Relaxed structures from a DFT study of these cases:
- an O vacancy with added F near the interface of amorphous Al2O3 on monolayer WSe2
- an O vacancy near the interface of amorphous Al2O3 on monolayer WSe2

They can include metastable forms and reference structures, such as a clean host or a free molecule. Learned potentials proposed many of the starting structures, and made any amorphous part.

A periodic cell (Al64FH8O99Se32W16, charge +1), relaxed in r2SCAN+rVV10:
220
Lattice="13.1978 0 0 0 11.4296 0 0 0 19.3007" pbc="T T T"
Se 4.303 1.382 1.494
Se 7.626 1.384 1.485
Se 2.658 4.23 1.506
Se 5.963 4.229 1.496
Se 9.25 4.242 1.541
Se 12.566 4.244 1.541
Se 1.014 7.097 1.516
Se 4.319 7.077 1.478
Se 7.628 7.082 1.481
Se 10.917 7.106 1.513
Se 5.965 9.949 1.462
Se 2.66 9.954 1.493
Se 9.276 9.957 1.483
Se 12.569 9.966 1.509
Se 1.041 1.359 1.561
Se 10.924 1.355 1.56
W 5.964 0.43 3.135
W 4.32 8.989 3.135
W 7.618 8.998 3.134
W 2.688 0.414 3.189
W 9.253 0.419 3.175
W 12.575 0.417 3.21
W 1.029 3.284 3.202
W 4.312 3.284 3.171
W 7.601 3.277 3.175
W 10.911 3.281 3.189
W 2.683 6.133 3.165
W 5.971 6.139 3.155
W 12.555 6.15 3.188
W 9.267 6.152 3.177
W 1.02 9.009 3.172
W 10.917 9.005 3.172
Se 4.338 1.376 4.835
Se 7.59 1.366 4.824
Se 5.958 4.242 4.836
Se 9.25 4.231 4.838
Se 1.03 7.094 4.817
Se 4.333 7.096 4.814
Se 7.608 7.11 4.824
Se 2.692 9.927 4.833
Se 9.249 9.942 4.815
Se 5.963 9.958 4.783
Se 1.035 1.37 4.862
Se 10.898 1.378 4.853
Se 2.679 4.24 4.856
Se 12.563 4.24 4.857
Se 10.908 7.109 4.853
Se 12.564 9.94 4.855
H 1.24 7.609 7.029
H 1.479 11.379 7.157
H 9.312 5.768 7.332
F 9.104 1.301 7.559
H 6.998 8.236 7.555
O 6.553 9.081 7.76
O 9.248 10.05 7.807
O 12.056 0.922 7.934
O 1.229 10.785 7.876
O 1.463 2.325 7.997
O 9.352 5.103 8.035
O 1.179 7.767 7.996
O 11.954 6.234 8.089
O 3.991 7.303 8.125
Al 10.608 1.962 8.203
O 6.674 5.956 8.153
O 11.941 9.141 8.186
O 6.954 3.176 8.263
O 11.712 3.384 8.28
O 6.731 0.354 8.393
O 4.265 1.765 8.429
Al 7.716 10.299 8.462
Al 13.083 2.259 8.581
O 4.21 4.561 8.599
Al 4.967 8.74 8.567
O 4.091 10.244 8.571
Al 7.719 4.76 8.736
Al 11.053 4.981 8.747
Al 12.693 7.629 8.682
Al 12.719 10.722 8.656
Al 5.254 3.177 8.764
Al 7.876 1.789 8.901
Al 5.163 6.148 8.921
Al 5.029 0.27 9.009
Al 2.497 7.269 9.048
Al 10.394 9.592 8.992
Al 2.62 1.927 9.17
Al 2.236 10.25 9.343
O 9.472 2.733 9.378
O 11.299 10.931 9.835
O 2.086 5.789 9.855
O 5.695 7.84 9.855
O 9.898 8.236 9.989
O 0.563 9.925 9.96
O 2.598 0.39 10.083
O 2.784 8.615 10.189
O 8.124 10.248 10.204
O 13.064 1.72 10.296
Al 3.378 4.59 10.253
O 2.424 3.095 10.523
O 5.345 3.132 10.545
O 7.746 4.576 10.533
O 10.595 5.181 10.485
O 13.007 7.32 10.46
O 7.647 1.498 10.615
O 5.042 0.42 10.743
O 4.837 5.673 10.672
Al 9.341 3.814 10.839
Al 11.848 0.591 11.225
Al 0.789 5.899 11.154
Al 8.504 8.774 11.208
O 13.134 4.319 11.292
Al 10.712 7.192 11.312
Al 13.07 9.202 11.445
Al 8.454 0.086 11.515
Al 5.698 7.492 11.544
Al 6.074 1.634 11.586
Al 0.828 2.665 11.612
Al 5.974 4.507 11.608
Al 3.455 0.452 11.71
O 10.117 0.772 11.768
O 9.029 7.217 11.939
Al 2.934 8.544 11.999
O 11.438 8.739 12.004
O 6.834 8.734 12.068
O 10.292 3.299 12.198
Al 11.593 4.525 12.233
O 12.716 10.796 12.227
O 3.539 10.208 12.437
O 1.915 6.02 12.452
O 1.239 8.699 12.531
O 6.98 0.286 12.613
O 1.811 0.909 12.58
O 6.439 6.136 12.575
O 11.554 6.271 12.647
O 4.301 7.593 12.619
O 8.973 9.912 12.558
O 12.453 1.735 12.716
O 6.59 3.125 12.684
O 4.273 1.722 12.813
O 4.478 4.574 13.024
O 1.692 3.331 13.13
Al 8.088 6.582 13.23
Al 10.48 1.728 13.328
Al 10.638 9.764 13.274
Al 0.259 0.383 13.532
O 8.749 5.072 13.638
Al 2.508 4.966 13.738
Al 7.233 9.479 13.682
Al 4.951 6.245 13.792
Al 2.672 1.821 13.941
O 8.651 2.048 13.881
O 12.095 4.125 13.881
Al 5.148 3.038 13.969
Al 7.893 3.642 13.967
O 10.747 11.312 14.138
Al 7.427 0.843 14.21
Al 3.865 10.222 14.176
Al 11.684 6.867 14.327
Al 1.083 8.81 14.284
Al 0.369 3.403 14.45
O 7.817 7.894 14.387
O 10.799 8.449 14.51
O 5.5 9.785 14.648
O 0.41 10.389 14.735
O 3.494 6.025 14.808
O 2.79 8.933 14.839
O 7.853 10.708 14.845
O 3.248 0.305 14.891
O 0.87 1.711 14.902
O 6.436 4.083 14.928
O 0.104 7.486 14.941
O 6.036 1.603 14.981
O 3.59 3.044 14.979
O 10.908 2.141 15.051
O 1.308 4.78 15.081
Al 11.103 3.895 15.404
O 5.782 6.754 15.42
O 11.038 5.775 15.566
Al 10.573 0.472 15.832
O 9.372 3.983 16.102
Al 7.488 7.441 16.124
O 12.723 3.454 16.277
Al 4.33 6.256 16.325
Al 10.469 8.735 16.257
Al 5.687 9.967 16.444
O 8.897 1.021 16.513
O 12.185 0.362 16.613
Al 6.532 4.503 16.625
O 9.302 7.51 16.635
O 9.849 10.29 16.614
Al 0.127 10.408 16.578
Al 8.159 10.731 16.608
Al 3.135 0.354 16.671
Al 0.231 1.704 16.725
Al 3.535 3.311 16.745
Al 2.951 8.787 16.658
Al 5.995 1.581 16.757
Al 0.805 4.659 16.76
Al 9.569 5.741 16.759
Al 0.11 7.636 16.782
O 7.661 5.79 16.942
O 12.083 8.897 16.948
O 7.092 9.027 16.854
O 4.746 4.632 17.021
O 1.273 8.996 17.01
O 3.985 10.216 16.967
O 1.44 0.33 17.12
Al 8.882 2.634 17.145
O 6.512 11.397 17.138
O 4.243 1.703 17.193
O 7.06 2.913 17.333
O 3.693 7.438 17.341
O 1.922 3.42 17.359
O 0.32 6.116 17.518
O 10.45 5.347 18.245
O 10.161 2.709 18.337
H 11.357 5.678 18.262
O 12.703 2.064 18.438
H 11.694 2.229 18.38
H 10.363 3.677 18.454
H 13.068 2.819 18.923

A periodic cell (Al64FH8O99Se32W16, net moment 1 μB), relaxed in r2SCAN+rVV10:
220
Lattice="13.1978 0 0 0 11.4296 0 0 0 19.3007" pbc="T T T"
Se 4.23 1.124 1.517
Se 7.545 1.13 1.511
Se 10.838 1.117 1.549
Se 2.582 3.971 1.534
Se 5.887 3.97 1.529
Se 0.933 6.832 1.547
Se 4.241 6.812 1.505
Se 7.55 6.82 1.515
Se 2.582 9.692 1.51
Se 5.888 9.689 1.49
Se 9.196 9.691 1.516
Se 12.485 9.697 1.528
Se 0.959 1.109 1.563
Se 9.176 3.991 1.564
Se 12.48 4.007 1.587
Se 10.84 6.849 1.561
W 2.604 0.157 3.2
W 5.888 0.169 3.165
W 9.179 0.164 3.189
W 12.491 0.163 3.205
W 0.948 3.026 3.224
W 4.234 3.023 3.198
W 7.532 3.021 3.205
W 10.826 3.024 3.217
W 2.604 5.872 3.194
W 5.893 5.879 3.187
W 9.187 5.89 3.216
W 12.479 5.897 3.234
W 0.943 8.75 3.193
W 4.24 8.726 3.156
W 7.534 8.734 3.166
W 10.839 8.747 3.207
Se 4.252 6.835 4.844
Se 2.615 9.672 4.846
Se 5.876 9.692 4.816
Se 9.164 9.686 4.844
Se 0.948 1.109 4.87
Se 4.254 1.112 4.858
Se 7.521 1.107 4.853
Se 10.828 1.108 4.857
Se 2.598 3.976 4.883
Se 5.883 3.979 4.867
Se 9.174 3.974 4.883
Se 12.482 3.974 4.894
Se 0.958 6.841 4.852
Se 7.526 6.848 4.86
Se 10.827 6.853 4.895
Se 12.492 9.697 4.872
H 1.294 7.512 7.042
H 1.592 11.253 7.167
H 9.447 6.23 7.449
F 9.217 1.748 7.478
O 12.172 0.636 7.779
O 6.829 9.065 7.827
O 1.368 10.582 7.827
H 7.205 8.155 7.864
O 9.517 10.527 7.947
O 1.357 2.17 7.953
O 9.369 5.419 7.957
O 1.217 7.639 8.007
O 4.093 7.388 8.134
O 6.78 6.081 8.195
O 6.651 0.325 8.276
Al 10.447 0.672 8.323
O 7.037 3.296 8.333
O 11.92 6.049 8.335
O 11.999 9.007 8.308
O 4.267 1.847 8.41
O 11.647 3.278 8.399
Al 12.921 2.167 8.501
Al 5.134 8.813 8.534
Al 7.796 10.498 8.466
O 4.322 4.633 8.561
O 4.155 10.257 8.585
Al 12.881 10.594 8.61
Al 5.343 3.219 8.737
Al 12.747 7.435 8.731
Al 10.852 4.757 8.85
Al 7.87 4.887 8.833
Al 5.255 6.209 8.93
Al 5.054 0.335 8.97
Al 8.32 2.234 9.041
Al 2.582 1.941 9.098
Al 2.594 7.272 9.06
Al 10.481 9.517 9.085
Al 2.34 10.245 9.361
O 9.262 3.671 9.536
O 11.32 10.982 9.763
O 2.204 5.783 9.87
O 5.769 7.948 9.885
O 9.71 8.232 9.913
O 2.64 0.416 10.049
O 0.633 10.015 10.016
Al 3.501 4.551 10.212
O 2.807 8.628 10.209
O 8.145 10.344 10.196
O 13.091 1.686 10.271
O 2.419 3.115 10.451
O 0.014 7.384 10.483
O 7.688 1.655 10.581
O 5.255 3.273 10.551
O 5.063 0.536 10.717
O 7.524 4.951 10.683
O 10.574 5.457 10.673
O 4.824 5.807 10.683
Al 0.9 5.921 11.138
Al 11.886 0.666 11.206
Al 8.456 8.868 11.201
Al 9.163 4.364 11.251
O 13.181 4.384 11.282
Al 10.648 7.198 11.311
Al 13.105 9.172 11.411
Al 8.48 0.217 11.451
Al 6.105 1.748 11.523
Al 0.841 2.727 11.523
Al 5.952 4.652 11.612
Al 5.664 7.571 11.558
Al 3.476 0.52 11.679
O 10.161 0.828 11.737
O 11.395 8.789 11.783
O 9.017 7.353 11.994
Al 2.926 8.602 12.008
O 6.823 8.811 12.096
O 10.366 3.39 12.168
Al 11.65 4.64 12.2
O 12.592 10.771 12.279
O 3.566 10.271 12.422
O 1.931 6.122 12.497
O 8.997 9.999 12.539
O 7.003 0.4 12.554
O 1.813 0.908 12.577
O 1.249 8.796 12.565
O 12.484 1.774 12.698
O 6.548 3.205 12.667
O 6.365 6.26 12.674
O 11.613 6.394 12.683
O 4.287 7.694 12.668
O 4.243 1.797 12.811
O 4.44 4.672 13.05
O 1.721 3.372 13.081
Al 10.749 9.919 13.131
O 8.682 5.02 13.15
Al 8.034 6.651 13.188
Al 10.515 1.843 13.27
Al 0.261 0.425 13.515
Al 2.553 5.027 13.726
Al 7.3 9.539 13.673
O 8.668 2.127 13.825
Al 4.927 6.365 13.841
Al 2.678 1.868 13.913
Al 5.132 3.115 13.93
Al 7.887 3.691 13.929
O 12.142 4.205 13.856
O 10.754 11.419 14.108
Al 7.442 0.921 14.157
Al 3.892 10.29 14.159
Al 11.746 6.989 14.321
Al 1.12 8.891 14.309
Al 0.408 3.461 14.391
O 7.841 7.925 14.399
O 10.899 8.599 14.425
O 5.522 9.861 14.655
O 0.436 10.465 14.745
O 7.859 10.793 14.819
O 3.279 0.37 14.892
O 0.888 1.782 14.888
O 6.481 4.232 14.885
O 3.489 6.104 14.86
O 2.818 9.02 14.873
O 6.074 1.722 14.95
O 10.917 2.243 15.023
O 3.599 3.109 14.971
O 0.155 7.566 14.973
O 1.337 4.822 15.055
Al 11.147 3.985 15.357
O 11.041 5.871 15.513
O 5.774 6.865 15.489
Al 10.589 0.572 15.784
O 9.336 4.109 15.936
Al 7.502 7.547 16.14
Al 10.503 8.86 16.17
O 12.733 3.535 16.27
O 8.899 1.121 16.444
Al 4.321 6.346 16.374
Al 5.706 10.064 16.439
O 12.198 0.45 16.584
Al 6.55 4.621 16.591
O 9.346 7.624 16.583
O 9.867 10.396 16.584
Al 0.142 10.497 16.574
Al 8.178 10.838 16.576
Al 3.16 0.438 16.665
Al 6.021 1.685 16.725
Al 0.244 1.786 16.696
Al 3.552 3.394 16.729
Al 0.822 4.734 16.73
Al 9.593 5.854 16.707
Al 2.968 8.882 16.692
Al 0.132 7.729 16.801
O 7.701 5.893 16.927
O 12.095 8.989 16.925
O 7.122 9.135 16.855
Al 8.903 2.747 17.028
O 4.772 4.71 17.019
O 1.286 9.093 17.045
O 4.012 10.304 16.997
O 6.534 0.072 17.113
O 1.46 0.42 17.109
O 4.272 1.792 17.182
O 7.091 3.026 17.279
O 1.948 3.52 17.357
O 3.67 7.519 17.393
O 0.319 6.186 17.497
O 10.192 2.794 18.209
O 10.443 5.398 18.183
H 11.353 5.719 18.227
H 11.729 2.289 18.349
O 12.731 2.109 18.424
H 10.384 3.755 18.38
H 13.099 2.852 18.925

A periodic cell (Al64FH8O99Se32W16, charge +1), relaxed in HSE06+D3(BJ):
220
Lattice="13.1978 0 0 0 11.4296 0 0 0 19.3007" pbc="T T T"
Se 4.227 6.742 1.534
Se 2.564 9.625 1.545
Se 5.877 9.621 1.53
Se 0.929 1.044 1.595
Se 4.219 1.056 1.551
Se 7.533 1.057 1.561
Se 10.819 1.051 1.604
Se 2.565 3.899 1.567
Se 5.876 3.899 1.565
Se 9.166 3.917 1.605
Se 12.461 3.932 1.63
Se 0.911 6.761 1.581
Se 7.538 6.75 1.556
Se 10.822 6.777 1.603
Se 9.182 9.624 1.565
Se 12.462 9.636 1.576
W 2.586 0.098 3.213
W 5.87 0.098 3.195
W 9.162 0.092 3.231
W 12.476 0.099 3.247
W 0.934 2.955 3.247
W 4.219 2.954 3.218
W 7.516 2.952 3.233
W 2.588 5.803 3.211
W 5.876 5.81 3.208
W 9.17 5.818 3.245
W 0.922 8.68 3.213
W 4.227 8.654 3.175
W 7.519 8.664 3.195
W 10.821 8.678 3.241
W 10.81 2.956 3.255
W 12.463 5.826 3.26
Se 4.234 6.765 4.849
Se 2.6 9.61 4.834
Se 5.855 9.617 4.825
Se 0.944 1.045 4.883
Se 4.233 1.046 4.864
Se 7.502 1.039 4.872
Se 10.805 1.042 4.894
Se 2.586 3.91 4.888
Se 5.862 3.912 4.874
Se 9.153 3.904 4.896
Se 12.474 3.906 4.906
Se 0.949 6.772 4.854
Se 7.505 6.777 4.871
Se 10.812 6.781 4.907
Se 9.145 9.611 4.867
Se 12.48 9.625 4.887
H 1.215 7.278 7.045
H 1.857 10.547 6.952
H 9.53 6.038 7.395
O 12.452 0.491 7.687
H 7.278 8.366 7.81
O 6.857 9.245 7.844
O 1.523 10.32 7.824
O 9.379 5.268 7.943
O 9.614 10.636 7.923
F 9.176 1.584 7.957
O 1.417 2.326 7.967
O 1.135 7.443 8.001
O 4.092 7.462 8.131
Al 10.758 0.803 8.193
O 6.786 6.115 8.197
O 6.949 3.385 8.32
O 6.794 0.553 8.407
O 4.292 1.895 8.414
O 11.415 2.733 8.434
O 11.966 5.719 8.407
O 11.996 8.908 8.38
Al 13.039 2.05 8.514
Al 5.167 8.864 8.534
Al 13.01 10.421 8.5
Al 7.895 10.633 8.452
O 4.279 4.725 8.577
O 4.258 10.337 8.617
Al 5.272 3.318 8.749
Al 12.668 7.229 8.74
Al 10.768 4.498 8.89
Al 7.847 4.923 8.852
Al 5.263 6.277 8.935
Al 5.123 0.422 9.002
Al 2.577 7.283 9.036
Al 2.618 1.998 9.112
Al 8.018 2.245 9.103
Al 10.501 9.612 9.102
Al 2.416 10.258 9.398
O 9.19 3.582 9.584
O 11.316 11.151 9.678
O 2.221 5.827 9.919
O 5.804 7.974 9.854
O 9.721 8.288 9.882
O 2.658 0.454 10.028
O 0.659 10.048 10.006
O 2.82 8.643 10.192
O 8.239 10.426 10.173
O 13.166 1.71 10.283
Al 3.521 4.612 10.264
O 2.454 3.153 10.476
O 13.15 7.337 10.475
O 5.23 3.342 10.556
O 5.072 0.585 10.737
O 7.684 1.666 10.686
O 7.52 4.973 10.68
O 10.537 5.418 10.665
O 4.852 5.87 10.689
Al 11.925 0.701 11.195
Al 0.9 5.926 11.159
Al 8.478 8.909 11.17
Al 9.129 4.362 11.295
O 13.183 4.385 11.281
Al 10.649 7.205 11.282
Al 13.104 9.191 11.379
Al 8.492 0.225 11.524
Al 0.889 2.75 11.537
Al 5.673 7.59 11.528
Al 6.079 1.759 11.622
Al 5.958 4.684 11.63
Al 3.476 0.563 11.671
O 10.18 0.864 11.688
O 11.392 8.822 11.739
O 9.021 7.383 11.953
Al 2.928 8.624 11.998
O 6.837 8.85 12.041
O 10.366 3.404 12.184
Al 11.646 4.648 12.191
O 12.605 10.793 12.247
O 3.541 10.307 12.394
O 1.825 0.974 12.547
O 1.925 6.138 12.513
O 1.241 8.799 12.526
O 9.008 10.036 12.514
O 6.991 0.376 12.602
O 4.301 7.736 12.641
O 12.486 1.786 12.68
O 6.557 3.235 12.678
O 6.369 6.299 12.661
O 11.592 6.406 12.657
O 4.278 1.823 12.801
O 4.454 4.709 13.036
O 1.742 3.406 13.087
O 8.668 5.05 13.122
Al 8.034 6.691 13.15
Al 10.755 9.94 13.103
Al 10.524 1.853 13.247
Al 0.276 0.457 13.49
Al 7.258 9.586 13.634
Al 2.564 5.054 13.733
O 8.672 2.137 13.786
O 12.159 4.225 13.841
Al 4.93 6.406 13.819
Al 2.699 1.914 13.897
Al 5.166 3.169 13.941
Al 7.954 3.73 14.001
O 10.743 0.015 14.068
Al 3.877 10.324 14.13
Al 7.459 0.946 14.187
Al 11.727 7.004 14.291
O 7.821 7.966 14.349
Al 1.107 8.907 14.272
Al 0.424 3.493 14.391
O 10.895 8.622 14.387
O 5.507 9.896 14.612
O 0.437 10.488 14.697
O 3.501 6.137 14.84
O 2.807 9.046 14.823
O 7.851 10.795 14.804
O 3.273 0.407 14.856
O 0.887 1.805 14.859
O 6.086 1.757 14.95
O 6.49 4.26 14.878
O 0.134 7.587 14.93
O 10.915 2.258 15.004
O 3.617 3.146 14.956
O 1.35 4.847 15.054
Al 11.149 3.997 15.32
O 11.007 5.87 15.464
O 5.773 6.902 15.458
Al 10.573 0.584 15.747
O 9.268 4.105 15.817
Al 7.488 7.581 16.087
Al 10.496 8.891 16.13
O 12.745 3.549 16.245
O 8.87 1.135 16.378
Al 4.332 6.38 16.351
Al 5.7 10.095 16.393
O 12.186 0.454 16.534
O 9.337 7.651 16.518
Al 0.137 10.513 16.522
Al 3.148 0.47 16.628
Al 6.55 4.645 16.579
Al 9.563 5.882 16.645
Al 2.963 8.909 16.641
O 9.859 10.422 16.561
Al 8.164 10.842 16.551
Al 6.013 1.706 16.717
Al 0.214 1.787 16.653
Al 3.559 3.431 16.717
Al 0.827 4.759 16.723
Al 0.121 7.751 16.756
O 7.108 9.16 16.82
O 7.698 5.925 16.879
O 12.09 9.014 16.878
O 4.001 10.334 16.938
Al 8.883 2.759 16.968
O 4.781 4.746 17.003
O 1.279 9.111 16.984
O 6.526 0.091 17.092
O 1.447 0.443 17.067
O 4.262 1.817 17.16
O 7.085 3.048 17.264
O 1.975 3.589 17.363
O 3.674 7.559 17.35
O 0.295 6.215 17.457
O 10.165 2.815 18.141
O 10.389 5.4 18.117
H 11.295 5.717 18.173
H 11.721 2.297 18.321
H 10.337 3.771 18.329
O 12.71 2.104 18.391
H 13.09 2.816 18.919

A periodic cell (Al64FH8O99Se32W16, charge +1), relaxed in HSE06+D3(BJ):
220
Lattice="13.1978 0 0 0 11.4296 0 0 0 19.3007" pbc="T T T"
Se 4.022 0.872 1.603
Se 7.338 0.879 1.619
Se 2.364 3.717 1.618
Se 5.68 3.715 1.618
Se 0.706 6.579 1.637
Se 4.025 6.56 1.583
Se 7.34 6.569 1.607
Se 2.363 9.44 1.592
Se 5.678 9.443 1.582
Se 8.985 9.447 1.62
Se 12.264 9.456 1.633
Se 0.726 0.861 1.651
Se 10.626 0.882 1.666
Se 8.976 3.736 1.663
Se 12.254 3.757 1.697
Se 10.625 6.601 1.667
W 4.025 8.473 3.224
W 7.318 8.483 3.247
W 0.735 2.778 3.302
W 4.019 2.772 3.269
W 7.322 2.774 3.29
W 10.613 2.782 3.327
W 2.387 5.622 3.261
W 5.675 5.629 3.257
W 8.97 5.64 3.302
W 12.266 5.65 3.325
W 0.728 8.497 3.268
W 10.623 8.502 3.298
W 2.391 11.338 3.264
W 5.673 11.348 3.25
W 8.963 11.343 3.288
W 12.28 11.345 3.306
Se 0.756 0.864 4.926
Se 4.034 0.864 4.916
Se 7.304 0.862 4.928
Se 2.39 3.733 4.94
Se 5.661 3.732 4.925
Se 0.756 6.591 4.918
Se 4.032 6.584 4.897
Se 7.302 6.598 4.92
Se 2.405 9.421 4.894
Se 5.652 9.433 4.879
Se 8.94 9.426 4.918
Se 12.288 9.441 4.943
Se 10.607 0.855 4.958
Se 8.951 3.734 4.962
Se 12.283 3.731 4.969
Se 10.611 6.608 4.963
H 1.288 7.446 7.022
H 1.732 11.094 7.062
H 9.536 6.231 7.415
O 12.382 0.653 7.669
O 6.876 9.111 7.84
O 1.482 10.557 7.818
O 1.429 2.293 7.934
H 7.233 8.196 7.879
O 9.584 10.498 7.861
Al 10.676 0.496 7.997
F 9.347 1.606 8.048
O 9.419 5.454 7.962
O 1.231 7.659 7.967
O 4.125 7.461 8.109
O 6.819 6.201 8.208
O 6.729 0.378 8.289
O 7.065 3.427 8.311
O 11.966 6.077 8.336
O 4.336 1.914 8.386
O 11.664 3.281 8.387
O 12.049 9.069 8.369
Al 7.856 10.53 8.431
Al 13.004 2.244 8.475
O 4.357 4.712 8.544
Al 5.168 8.876 8.51
O 4.223 10.332 8.58
Al 13.006 10.615 8.567
Al 5.368 3.306 8.724
Al 12.783 7.468 8.727
Al 7.91 5.026 8.846
Al 10.903 4.786 8.852
Al 5.283 6.293 8.933
Al 5.122 0.406 8.959
Al 2.621 7.351 9.022
Al 2.649 2.023 9.069
Al 8.236 2.427 9.142
Al 10.516 9.578 9.133
Al 2.431 10.319 9.363
O 9.297 3.744 9.582
O 11.301 11.165 9.618
O 2.235 5.865 9.834
O 5.766 8.014 9.876
O 9.746 8.258 9.891
O 2.709 0.5 10.016
O 0.695 10.129 10.013
O 8.326 10.423 10.138
O 13.162 1.762 10.229
Al 3.519 4.65 10.18
O 2.84 8.697 10.182
O 2.487 3.193 10.426
O 5.356 3.316 10.523
O 0.078 7.457 10.463
O 7.753 1.662 10.583
O 5.124 0.593 10.701
O 7.572 5.045 10.674
O 10.632 5.53 10.664
O 4.853 5.849 10.665
Al 0.96 5.997 11.124
Al 11.951 0.775 11.161
Al 8.55 8.943 11.192
O 0.049 4.458 11.258
Al 9.215 4.486 11.282
Al 10.713 7.268 11.291
Al 13.169 9.243 11.374
Al 8.559 0.254 11.475
Al 6.144 1.801 11.528
Al 0.911 2.796 11.504
Al 5.73 7.677 11.548
Al 3.534 0.599 11.648
Al 5.989 4.717 11.593
O 10.225 0.945 11.656
O 11.443 8.89 11.686
O 9.1 7.44 12.003
Al 2.976 8.668 11.984
O 6.907 8.915 12.041
O 10.426 3.491 12.167
Al 11.724 4.72 12.18
O 12.622 10.855 12.229
O 3.603 10.348 12.381
O 7.062 0.447 12.543
O 1.87 1.01 12.525
O 2.02 6.193 12.456
O 1.297 8.868 12.531
O 9.091 10.104 12.488
O 12.552 1.86 12.638
O 6.617 3.268 12.637
O 6.42 6.358 12.632
O 11.699 6.484 12.645
O 4.353 7.785 12.64
O 4.319 1.868 12.77
O 4.526 4.743 13.019
O 1.793 3.456 13.05
O 8.72 5.105 13.113
Al 10.84 10.02 13.077
Al 10.577 1.933 13.228
Al 8.079 6.74 13.162
Al 0.319 0.52 13.468
Al 7.304 9.634 13.65
Al 2.625 5.102 13.697
O 8.733 2.2 13.773
O 12.221 4.29 13.827
Al 4.992 6.438 13.804
Al 2.743 1.958 13.867
Al 5.207 3.194 13.905
Al 7.952 3.761 13.898
O 10.812 0.097 14.041
Al 7.51 1.004 14.134
Al 3.941 10.377 14.114
Al 11.814 7.073 14.283
O 7.874 8.025 14.349
Al 1.177 8.98 14.274
Al 0.483 3.549 14.366
O 10.983 8.696 14.359
O 5.576 9.954 14.598
O 0.492 10.556 14.681
O 3.335 0.458 14.836
O 0.942 1.861 14.833
O 6.553 4.307 14.844
O 3.562 6.177 14.818
O 2.876 9.105 14.817
O 7.916 10.87 14.777
O 6.143 1.807 14.915
O 3.668 3.188 14.927
O 0.216 7.652 14.925
O 10.986 2.329 14.977
O 1.409 4.906 15.017
Al 11.218 4.067 15.318
O 5.841 6.939 15.438
O 11.099 5.951 15.459
Al 10.645 0.658 15.725
O 9.406 4.183 15.892
Al 7.565 7.636 16.09
Al 10.57 8.95 16.105
O 12.816 3.611 16.23
Al 4.395 6.428 16.33
O 8.961 1.206 16.388
Al 5.771 10.159 16.384
O 12.254 0.525 16.521
Al 6.625 4.706 16.543
O 9.413 7.71 16.503
O 9.93 10.482 16.517
Al 0.203 10.582 16.509
Al 8.242 10.92 16.526
Al 3.218 0.531 16.608
Al 0.285 1.856 16.64
Al 3.034 8.969 16.634
Al 6.089 1.772 16.688
Al 3.63 3.484 16.686
Al 0.901 4.823 16.694
Al 9.655 5.938 16.654
Al 0.195 7.816 16.748
O 7.179 9.223 16.801
O 7.772 5.983 16.864
O 12.161 9.077 16.863
O 4.073 10.396 16.926
O 1.517 0.51 17.047
Al 8.973 2.828 16.993
O 4.853 4.795 16.972
O 1.349 9.182 16.971
O 6.601 0.158 17.065
O 4.338 1.875 17.134
O 7.16 3.111 17.235
O 2.046 3.647 17.329
O 3.747 7.615 17.329
O 0.391 6.279 17.441
O 10.476 5.478 18.136
O 10.233 2.866 18.199
H 11.377 5.804 18.211
H 11.807 2.359 18.344
O 12.797 2.163 18.387
H 10.412 3.821 18.376
H 13.196 2.85 18.931
